Formula  System  Theory  Remark  Molecular adsorption energy (negative if bound) [eV]
bare Ru(0001) surface  tetrakis(dimethylamido)hafnium adsorbed on a full inhibitor layer of pentanenitrile (bound by BuCN → C5H8N* + ½ H2; 2.5 per nm²), less one molecule per cell,, 1.57 nm² of surface per supercell  r2SCAN+rVV10  not checked against measurements  -2.06
hydroxylated monoclinic HfO2(-111) surface with 2.3 terminal and 2.3 bridging OH groups per nm²  MoO2Cl2 adsorbed on a full inhibitor layer of butanethiol (bound by BuSH + OH* → C4H9S* + H2O; 3.8 per nm²), 1.31 nm² of surface per supercell  HSE06-D3(BJ)//r2SCAN+rVV10  not checked against measurements  -1.46
amorphous SiO2 surface bearing 4.1 OH groups per nm²  dicarbonyl(cyclopentadienyl)(ethyl)ruthenium adsorbed on a full inhibitor layer of acetic acid (bound by AcOH + OH* → C2H3O2* + H2O; 3.4 per nm²), less one molecule per cell,, 1.45 nm² of surface per supercell  HSE06-D3(BJ)//r2SCAN+rVV10  not checked against measurements; one patch of a glass that a learned potential made; the slab has a lower form  -0.74
clean NiAl(110) surface  tricarbonyl(trimethylenemethane)ruthenium adsorbed, 0.92 nm² of surface per supercell  r2SCAN+rVV10  not checked against measurements; the adsorbed molecule has a nearly broken bond  -1.71
amorphous MoO3 surface bearing 4.1 OH groups per square nanometer, a model of the native oxide on Mo metal  H2O adsorbed on a full inhibitor layer of pyridine (bound by pyridine → C5H4N* + H*; 2.0 per nm²), 1.46 nm² of surface per supercell  r2SCAN+rVV10  this method missed its lab check on layers' densities and losses; a structure isn't fully relaxed; its electronic state is in doubt; one patch of a glass that a learned potential made  -0.47
bare Cu(111) surface  bis(cyclopentadienyl)dimethylhafnium adsorbed on a full inhibitor layer of acetic acid (bound by AcOH → C2H3O2* + ½ H2; 6.7 per nm²), less one molecule per cell,, 1.48 nm² of surface per supercell  r2SCAN+rVV10  not checked against measurements  -0.59
bare W(110) surface  WF6 adsorbed on a full inhibitor layer of acetylacetone (enol) (bound by Hacac → C5H7O2* + ½ H2; 2.7 per nm²), 1.48 nm² of surface per supercell  optB88-vdW//r2SCAN+rVV10  not checked against measurements; the adsorbed precursor is ionized, so this holds only at about one per cell  -0.83
wurtzite-type CoO(0001) surface with a bridging OH coverage of 5.7 nm⁻² (model of the native oxide of Co)  MoO2Cl2 adsorbed on a full inhibitor layer of 3-hexyne (bound by hexyne + H* → C6H11*; 2.8 per nm²), 1.40 nm² of surface per supercell  rev-vdW-DF2//r2SCAN+rVV10  not checked against measurements; this method nearly closes the oxide's gap  -0.48
clean TiN(100) surface  MoCl5 adsorbed on a full inhibitor layer of acetone (bound by acetone → C3H5O* + ½ H2; 3.4 per nm²), 1.78 nm² of surface per supercell  optB88-vdW//r2SCAN+rVV10  not checked against measurements  -2.37
amorphous Al2O3 with 7.2 OH per nm²  bis(acetylacetonato)dioxomolybdenum adsorbed on a full inhibitor layer of acetic acid (bound by AcOH + OH* → C2H3O2* + H2O; 5.4 per nm²), less one molecule per cell,, 1.11 nm² cell  optB88-vdW//r2SCAN+rVV10  not checked against measurements; one patch of a glass that a learned potential made; the reference layer relaxed to a lower form; the slab has a lower form  -1.45
bare C54-TiSi2(001)  H2O adsorbed on a full inhibitor layer of 3-hexyne (bound by hexyne → C6H9* + H*; 2.6 per nm²), 1.57 nm² cell  optB88-vdW//r2SCAN+rVV10  r2SCAN+rVV10 missed its lab check on layers' densities and losses; the slab has a lower form  -0.26
amorphous Si3N4 with 4.3 NH2 and 4.3 NH per nm²  Mo(C6H6)2 adsorbed on a full inhibitor layer of acetylacetone (enol) (bound by Hacac + NH2* → C5H7O2* + NH3; 3.4 per nm²), 1.16 nm² cell  HSE06-D3(BJ)//r2SCAN+rVV10  not checked against measurements; a structure isn't fully relaxed; one patch of a glass that a learned potential made; the slab has a lower form  -0.63
2×1 reconstruction of the Si0.5Ge0.5 (100) surface terminated with one hydrogen per dimerized atom  tricarbonyl(2,3-dimethylbutadiene)ruthenium adsorbed, 1.22 nm² of surface per supercell  HSE06-D3(BJ)//r2SCAN+rVV10  not checked against measurements; one random arrangement of the alloy  -0.70
hydroxylated wurtzite ZnO(0001) (5.6 bridging OH/nm²)  bis(ethylcyclopentadienyl)ruthenium adsorbed on a full inhibitor layer of aniline (bound by aniline + OH* → C6H6N* + H2O; 4.9 per nm²), 1.44 nm² of surface per supercell  optB88-vdW//r2SCAN+rVV10  not checked against measurements; the polar slab has an unscreened field  -0.98
amorphous WO3 slab with a surface OH density of 4.1 per nm², modeling the native oxide on tungsten  tetrakis(dimethylamido)molybdenum adsorbed, 1.46 nm² of surface per supercell  r2SCAN+rVV10  not checked against measurements; one patch of a glass that a learned potential made  -2.06
(110)-oriented Mo with a (2×1) superstructure of O in threefold hollows (one O per two surface Mo atoms)  MoF6 adsorbed, 1.12 nm² of surface per supercell  rev-vdW-DF2//r2SCAN+rVV10  not checked against measurements; includes a rearrangement of the surface  -1.51
bare WC(0001), ending in W  MoF6 adsorbed, 0.88 nm² cell  r2SCAN+rVV10  not checked against measurements  -2.76
amorphous TiO2 with 4.1 OH/nm² after O-H* + Ru(cymene)(chd) → O-Ru(cymene)(chd·H)*  H2 adsorbed, 1.46 nm² of surface per supercell  optB88-vdW//r2SCAN+rVV10  not checked against measurements; one patch of a glass that a learned potential made  -0.11